Calculated properties

orthorhombic lanthanum orthotantalate in Pbca (+2.4% isotropic strain within the (001) plane) was studied in HSE06, where its largest Ta–ligand distance in the first coordination shell equals 2.162 Å and its strain along the (001) plane normal equals -2.345 %.

Within r2SCAN, TaV2Rh3Ni6 in C2/m (+4.5% biaxial strain in the (100) plane) is found to have a largest Ta–ligand distance in the first coordination shell of 2.709 Å and a strain along the (100) plane normal of -3.086 %.

Within r²SCAN+D3(BJ), monoclinic TaPCl in Cm (-2% isotropic strain within the (001) plane) is found to have a largest Ta–ligand distance in the first coordination shell of 2.633 Å and a strain along the (001) plane normal of 2.581 %.

orthorhombic W13Ta3 in Amm2 was studied in r2SCAN, where its largest Ta–ligand distance in the first coordination shell equals 2.803 Å.

Within r2SCAN, orthorhombic Ta3B4 in Immm (+2.4% isotropic strain within the (001) plane) is found to have a largest Ta–ligand distance in the first coordination shell of 2.510 Å and a strain along the (001) plane normal of -1.228 %.

Within r²SCAN+D3(BJ), 1T'-tantalum(IV) telluride (under 3 GPa pressure) is found to have a largest Ta–ligand distance in the first coordination shell of 2.879 Å and a volume change of -6.086 %.

monoclinic ordered TiTa0.5Nb0.5Co2Al2 in Cm (-1.5% isotropic strain within the (001) plane) was studied in r2SCAN, where its largest Ta–ligand distance in the first coordination shell equals 2.945 Å and its strain along the (001) plane normal equals 1.624 %.

Within r²SCAN+D3(BJ), monoclinic Pt2TaS3Se3 in Cm (+2.4% isotropic strain within the (100) plane) is found to have a largest Ta–ligand distance in the first coordination shell of 3.045 Å and a strain along the (100) plane normal of -2.638 %.

orthorhombic CuRu4Ta3 in Pmmm (under uniaxial strain of +2% in the [001] direction) was studied in r2SCAN, where its largest Ta–ligand distance in the first coordination shell equals 3.222 Å and its average transverse strain equals -0.597 %.

orthorhombic PtTaTe5 in Cmcm (-3% isotropic strain within the (010) plane) was studied in r²SCAN+D3(BJ), where its largest Ta–ligand distance in the first coordination shell equals 2.921 Å and its strain along the (010) plane normal equals 1.825 %.

Within r2SCAN, monoclinic Ru2FeCrTa2 in C2/m (under uniaxial strain of +4.5% in the [100] direction) (remark: doubtful) is found to have a largest Ta–ligand distance in the first coordination shell of 3.109 Å and an average transverse strain of -1.127 %.

Within r2SCAN, orthorhombic Ni3Ta in Pmmn (-1.5% isotropic strain within the (001) plane) is found to have a largest Ta–ligand distance in the first coordination shell of 2.633 Å and a strain along the (001) plane normal of 1.409 %.

orthorhombic MoTaCr2C4 in Pmm2 was studied in r2SCAN, where its largest Ta–ligand distance in the first coordination shell equals 2.239 Å.

TaSe5 in Cmcm (-1% biaxial strain in the (100) plane) was studied in r²SCAN+D3(BJ), where its largest Ta–ligand distance in the first coordination shell equals 2.674 Å and its strain along the (100) plane normal equals 0.412 %.

TaTiRu2 in Pmma (+1.5% biaxial strain in the (010) plane) was studied in r2SCAN, where its largest Ta–ligand distance in the first coordination shell equals 3.261 Å and its strain along the (010) plane normal equals -1.168 %.

Within HSE06, orthorhombic trilithium tantalate in Pmn2_1 is found to have a largest Ta–ligand distance in the first coordination shell of 1.855 Å.

triclinic C4H12Br6O4Ta2 in P-1 (-4.5% isotropic strain within the (001) plane) was studied in HSE06+D3, where its largest Ta–ligand distance in the first coordination shell equals 1.813 Å and its strain along the (001) plane normal equals 2.250 %.

Within r²SCAN+D3(BJ), triclinic Mo4TaSe10 in P1 (under 4.5 GPa pressure) is found to have a largest Ta–ligand distance in the first coordination shell of 2.550 Å and a volume change of -7.250 %.

monoclinic ordered TiTaSe3.5Te0.5 in Pm (-1% isotropic strain within the (001) plane) was studied in r²SCAN+D3(BJ), where its largest Ta–ligand distance in the first coordination shell equals 2.602 Å and its strain along the (001) plane normal equals 0.550 %.

monoclinic tantalum(V) oxide in C2/m (under uniaxial strain of +1.2% in the [100] direction) was studied in r2SCAN, where its largest Ta–ligand distance in the first coordination shell equals 2.088 Å and its average transverse strain equals 0.025 %.

orthorhombic ordered Ta0.5Nb0.5O2 in Pmn2_1 (under 20 GPa pressure) was studied in r2SCAN, where its largest Ta–ligand distance in the first coordination shell equals 2.031 Å and its volume change equals -8.850 %.

Within r²SCAN+rVV10, monoclinic TaHfTeSSe2 in Pm (+1.2% isotropic strain within the (001) plane) is found to have a largest Ta–ligand distance in the first coordination shell of 2.802 Å and a strain along the (001) plane normal of -0.620 %.

orthorhombic ordered Ta1.5Nb1.5W in Imm2 was studied in r2SCAN, where its largest Ta–ligand distance in the first coordination shell equals 3.343 Å.

Within r2SCAN, orthorhombic Al5Cu6Ta in Cmmm (+1.6% isotropic strain within the (001) plane) is found to have a largest Ta–ligand distance in the first coordination shell of 3.064 Å and a strain along the (001) plane normal of -2.668 %.

TaNbPd6 in P21/m (at 4 GPa) was studied in r2SCAN, where its largest Ta–ligand distance in the first coordination shell equals 2.810 Å and its volume change equals -1.715 %.

Within r2SCAN, TaNiGa in Cmcm (-2% biaxial strain in the (010) plane) is found to have a largest Ta–ligand distance in the first coordination shell of 2.937 Å and a strain along the (010) plane normal of 2.792 %.

Within r2SCAN, monoclinic PtNiTa in C2/m (+3% isotropic strain within the (001) plane) is found to have a largest Ta–ligand distance in the first coordination shell of 2.945 Å and a strain along the (001) plane normal of -2.615 %.

orthorhombic AuRhTa12Sb2 in Pmm2 was studied in r2SCAN, where its largest Ta–ligand distance in the first coordination shell equals 3.240 Å.

Within r2SCAN, monoclinic W4Nb2TaNi in C2/m (-2% isotropic strain within the (001) plane) is found to have a largest Ta–ligand distance in the first coordination shell of 2.791 Å and a strain along the (001) plane normal of 1.985 %.

monoclinic TaSn2VTe7Se in Pm (under 4 GPa pressure) was studied in r²SCAN+D3(BJ), where its largest Ta–ligand distance in the first coordination shell equals 2.770 Å and its volume change equals -10.10 %.

Within r2SCAN, orthorhombic V2TaSi6 in C222 (under 7.5 GPa pressure) is found to have a largest Ta–ligand distance in the first coordination shell of 2.668 Å and a volume change of -3.627 %.

Within r2SCAN, TiTaRe3 in Fmm2 (at 20 GPa) is found to have a largest Ta–ligand distance in the first coordination shell of 2.690 Å and a volume change of -5.862 %.